Calculated properties

According to LDA, intermetallic Ni3PdPtCu3 (P4mm, No. 99) has a bulk modulus B0 of 227 GPa. At the r2SCAN level, the potassium aluminum silicide KAl3Si (I4mm, No. 107) shows a volume of 21.5 Å3/atom. At the r2SCAN level, SrNi2H6 (P6/mmm) shows a volume of 8.8 Å3/atom. According to r2SCAN, CoSi (cobalt monosilicide) (P21/c, No. 14) has a formation energy of -0.46 eV atom⁻¹. Experiment gives CoSi (P213) a formation enthalpy of -100 kJ/mol (298 K). According to r²SCAN+rVV10, the yttrium oxide Y4O5 (Pbca, No. 61) has a calculated minimum direct band gap of 0.83 eV. According to r²SCAN+U, the copper zinc iron oxide Cu3ZnFe8O16 (P1, No. 1) has a formation energy of -1.46 eV atom⁻¹. According to r²SCAN+U, KBa5Fe7O16 (I-4) has a bulk modulus B0 of 68 GPa. At the r²SCAN+rVV10 level, the rubidium indium oxide RbInO2 (I-42d, No. 122) shows a formation energy of -1.73 eV atom⁻¹.